DFT results

With HSE06+D3, we obtain for Xe [P63/mmc] (at 4.5 GPa) a relative change in volume ΔV/V_0 of -41.97 %.
With r2SCAN, we obtain for TaNb2Mo2Rh [I4mm] (at 4 GPa) a relative change in volume ΔV/V_0 of -1.671 %.
Calculations on trigonal zinc silicon nitride (ZnSiN2) [P3m1] (at 6 GPa) with r2SCAN yield a relative change in volume ΔV/V_0 of -2.930 %.
With r2SCAN, we obtain for tetragonal MgNOSc [P4/mmm] (at 3 GPa) a relative change in volume ΔV/V_0 of -1.525 %.
With r2SCAN, we obtain for rhombohedral double perovskite Ba2BiO6Ta (at 15 GPa) a relative change in volume ΔV/V_0 of -8.693 %.
Calculations on GaB2N2P [I-4m2] (at 6 GPa) with r2SCAN yield a relative change in volume ΔV/V_0 of -2.608 %.
With r2SCAN, we obtain for tetragonal lithium peroxide (LiO) [P42/mnm] (at 12 GPa) a relative change in volume ΔV/V_0 of -18.83 %.
Calculations on trigonal ordered PtSe1.2Te0.8 [P3m1] (at 0.5 GPa) with r2SCAN+D3(BJ) yield a relative change in volume ΔV/V_0 of -1.008 %.
With r2SCAN, we obtain for tetragonal MgPd3Sc2 [P4/mmm] (at 5 GPa) a relative change in volume ΔV/V_0 of -4.010 %.
With HSE06, we obtain for tetragonal HgSe4SiTl2 [I-42m] (at 1 GPa) a relative change in volume ΔV/V_0 of -3.592 %.
With r2SCAN+D3(BJ), we obtain for orthorhombic CSe [Pnma] (at 1.5 GPa) a relative change in volume ΔV/V_0 of -16.64 %.
With r2SCAN, we obtain for MgCuZnCdSe4 [I-4] (at 4 GPa) a relative change in volume ΔV/V_0 of -5.880 %.
With r2SCAN+rVV10, we obtain for tetragonal Ni5SbTe2 [I4/mmm] (at 8 GPa) a relative change in volume ΔV/V_0 of -9.874 %.
Calculations on rhombohedral CdPb4STe4 [R-3m] (at 2 GPa) with r2SCAN yield a relative change in volume ΔV/V_0 of -3.832 %.
With r2SCAN, we obtain for rhombohedral BiKSe2 [R3m] (at 6 GPa) a relative change in volume ΔV/V_0 of -11.84 %.
Calculations on Cs2CaH2F2 [I4/mmm] (at 1 GPa) with r2SCAN yield a relative change in volume ΔV/V_0 of -3.733 %.
With HSE06+D3, we obtain for rhombohedral hafnium diselenide (HfSe2) [R-3m] (at 2 GPa) a relative change in volume ΔV/V_0 of -6.900 %.
With rev-vdW-DF2, we obtain for 3R-tungsten disulfide [R3m] (at 3 GPa) a relative change in volume ΔV/V_0 of -5.209 %.
Calculations on trigonal CaCd2Sb2 [P-3m1] (at 6 GPa) with r2SCAN yield a relative change in volume ΔV/V_0 of -10.20 %.
Calculations on tetragonal InNdOSe2 [P4/nmm] (at 4.5 GPa) with PBEsol yield a relative change in volume ΔV/V_0 of -6.345 %.
Calculations on trigonal Pt2S2Te4Zr [P3m1] (at 0.5 GPa) with r2SCAN+rVV10 yield a relative change in volume ΔV/V_0 of -1.503 %.
With r2SCAN+D3(BJ), we obtain for 2H-tungsten diselenide [P63/mmc] (at 1.5 GPa) a relative change in volume ΔV/V_0 of -2.972 %.
Calculations on C40 chromium disilicide [P6222] (at 10 GPa) with r2SCAN yield a relative change in volume ΔV/V_0 of -4.071 %.
With r2SCAN, we obtain for trigonal ordered GaAs0.5Sb0.5 [P3m1] (at 8 GPa) a relative change in volume ΔV/V_0 of -9.988 %.